Simulation summary

formula	symmetry	functional	result
Ba3 Nb4 O12	Im-3m, no. 229	r²SCAN	Ba-site V_zz 0.69 ×10²¹ V/m²; quadrupole asymmetry parameter for barium 0.00; absolute value of eQV_zz/h at the barium nucleus 3.93 MHz; highest-frequency Ba NQR line 1.96 MHz; Nb-site V_zz 2.72 ×10²¹ V/m²; quadrupole asymmetry parameter for niobium 0.00
VS2Br2	P-1	r²SCAN+rVV10	V-site V_zz 5.26 ×10²¹ V/m²; quadrupole asymmetry parameter for vanadium 0.07; absolute value of eQV_zz/h at the vanadium nucleus 6.61 MHz; highest-frequency V NQR line 1.42 MHz
Cu4 Sn4 Zr3	Immm, no. 71	r²SCAN	Cu-site V_zz -1.80 ×10²¹ V/m²; quadrupole asymmetry parameter for copper 0.27; absolute value of eQV_zz/h at the copper nucleus 9.56 MHz; highest-frequency Cu NQR line 4.83 MHz
thorium tellurite (Th(TeO₃)₂)	P2₁/c, no. 14	r²SCAN	Th-site V_zz 27.3 ×10²¹ V/m²; quadrupole asymmetry parameter for thorium 0.28; absolute value of eQV_zz/h at the thorium nucleus 2052 MHz; highest-frequency Th NQR line 606 MHz
Cl6 Cu2 In1	C2/c, no. 15	r²SCAN+U+rVV10	Cu-site V_zz 3.67 ×10²¹ V/m²; quadrupole asymmetry parameter for copper 0.13; absolute value of eQV_zz/h at the copper nucleus 19.5 MHz; highest-frequency Cu NQR line 9.80 MHz; In-site V_zz 0.84 ×10²¹ V/m²; quadrupole asymmetry parameter for indium 0.13
Cl4 Li1 U1	I4₁/a, no. 88	r²SCAN+U	Li-site V_zz 0.069 ×10²¹ V/m²; quadrupole asymmetry parameter for lithium 0.00; absolute value of eQV_zz/h at the lithium nucleus 0.066 MHz; highest-frequency Li NQR line 0.033 MHz; Cl-site V_zz -5.36 ×10²¹ V/m²; quadrupole asymmetry parameter for chlorine 0.28
Cl9 Te1 U1	P-1, no. 2	r²SCAN+rVV10	Te-site V_zz -26.8 ×10²¹ V/m²; quadrupole asymmetry parameter for tellurium 0.04
Fe3 Mo1 Ta4	Pmmm, no. 47	r²SCAN	Mo-site V_zz -6.30 ×10²¹ V/m²; quadrupole asymmetry parameter for molybdenum 0.60; absolute value of eQV_zz/h at the molybdenum nucleus 3.35 MHz; highest-frequency Mo NQR line 0.947 MHz
Ir2 Nb2 Y1	I4/mmm, no. 139	r²SCAN	Y-site V_zz 1.58 ×10²¹ V/m²; quadrupole asymmetry parameter for yttrium 0.00; Nb-site V_zz 6.23 ×10²¹ V/m²; quadrupole asymmetry parameter for niobium 0.00; absolute value of eQV_zz/h at the niobium nucleus 48.2 MHz; highest-frequency Nb NQR line 8.03 MHz
Al2 Rh1 Sr1	Cmcm, no. 63	r²SCAN	Al-site V_zz 3.52 ×10²¹ V/m²; quadrupole asymmetry parameter for aluminum 0.01; absolute value of eQV_zz/h at the aluminum nucleus 12.5 MHz; highest-frequency Al NQR line 3.74 MHz
Mn2 N1 Pt1	Pmmn, no. 59	r²SCAN	N-site V_zz 0.83 ×10²¹ V/m²; quadrupole asymmetry parameter for nitrogen 0.96; absolute value of eQV_zz/h at the nitrogen nucleus 0.410 MHz; highest-frequency N NQR line 0.405 MHz
Ac1 Ga2 Pd2 Sc1	P-3m1, no. 164	r²SCAN	Pd-site V_zz 12.1 ×10²¹ V/m²; quadrupole asymmetry parameter for palladium 0.00; absolute value of eQV_zz/h at the palladium nucleus 193 MHz; highest-frequency Pd NQR line 57.9 MHz; Ga-site V_zz 10.3 ×10²¹ V/m²; quadrupole asymmetry parameter for gallium 0.00
ordered Ba₁.₅Sr₀.₅Cu	C2/m, no. 12	r²SCAN+rVV10	Sr-site V_zz 3.76 ×10²¹ V/m²; quadrupole asymmetry parameter for strontium 0.17; absolute value of eQV_zz/h at the strontium nucleus 27.7 MHz; highest-frequency Sr NQR line 4.61 MHz
Sr2SbO2Te2	C2/m	r²SCAN+rVV10	Sr-site V_zz -5.62 ×10²¹ V/m²; quadrupole asymmetry parameter for strontium 0.88; absolute value of eQV_zz/h at the strontium nucleus 41.5 MHz; highest-frequency Sr NQR line 6.46 MHz; Sb-site V_zz 5.90 ×10²¹ V/m²; quadrupole asymmetry parameter for antimony 0.66
Ag1 Ga4 Sr1	Cmcm, no. 63	r²SCAN	Sr-site V_zz 2.42 ×10²¹ V/m²; quadrupole asymmetry parameter for strontium 0.31; absolute value of eQV_zz/h at the strontium nucleus 17.9 MHz; highest-frequency Sr NQR line 2.95 MHz; Ag-site V_zz -0.96 ×10²¹ V/m²; quadrupole asymmetry parameter for silver 0.28
Mn1 Ti2 V3	R-3m, no. 166	r²SCAN	Ti-site V_zz 0.15 ×10²¹ V/m²; quadrupole asymmetry parameter for titanium 0.00; absolute value of eQV_zz/h at the titanium nucleus 0.916 MHz; highest-frequency Ti NQR line 0.196 MHz; V-site V_zz 1.87 ×10²¹ V/m²; quadrupole asymmetry parameter for vanadium 0.11
As3 Ba3 Y1	P2₁/c, no. 14	r²SCAN+rVV10	Y-site V_zz 5.95 ×10²¹ V/m²; quadrupole asymmetry parameter for yttrium 0.44
Mg1 O3 Zn2	Immm, no. 71	r²SCAN	Mg-site V_zz -0.168 ×10²¹ V/m²; quadrupole asymmetry parameter for magnesium 0.27; absolute value of eQV_zz/h at the magnesium nucleus 0.809 MHz; highest-frequency Mg NQR line 0.239 MHz; Zn-site V_zz 0.21 ×10²¹ V/m²; quadrupole asymmetry parameter for zinc 0.72
Au1 Rh3 Zr2	P-3m1, no. 164	r²SCAN	Zr-site V_zz 3.43 ×10²¹ V/m²; quadrupole asymmetry parameter for zirconium 0.00; absolute value of eQV_zz/h at the zirconium nucleus 14.6 MHz; highest-frequency Zr NQR line 4.38 MHz
Eu5O4(SeO3)2Br3	C2/m	r²SCAN	Se-site V_zz -36.1 ×10²¹ V/m²; quadrupole asymmetry parameter for selenium 0.12
Ga1 Zn1 Zr4	P4/mcc, no. 124	r²SCAN	Zr-site V_zz 4.87 ×10²¹ V/m²; quadrupole asymmetry parameter for zirconium 0.95; absolute value of eQV_zz/h at the zirconium nucleus 20.7 MHz; highest-frequency Zr NQR line 5.53 MHz; Zn-site V_zz 5.65 ×10²¹ V/m²; quadrupole asymmetry parameter for zinc 0.00
RhF4	Fdd2	r²SCAN	Rh-site V_zz -17.6 ×10²¹ V/m²; quadrupole asymmetry parameter for rhodium 0.28
CaRh2Cu4	I4/mmm	r²SCAN	Ca-site V_zz 0.64 ×10²¹ V/m²; quadrupole asymmetry parameter for calcium 0.00; absolute value of eQV_zz/h at the calcium nucleus 0.636 MHz; highest-frequency Ca NQR line 0.136 MHz; Rh-site V_zz 4.41 ×10²¹ V/m²; quadrupole asymmetry parameter for rhodium 0.00
Ba2 Ir1 Pt1 Sr6	Fm-3m, no. 225	r²SCAN	Ba-site V_zz 0.00 ×10²¹ V/m²; Sr-site V_zz -9.19 ×10²¹ V/m²; quadrupole asymmetry parameter for strontium 0.00; absolute value of eQV_zz/h at the strontium nucleus 67.8 MHz; highest-frequency Sr NQR line 11.3 MHz; Ir-site V_zz 0.00 ×10²¹ V/m²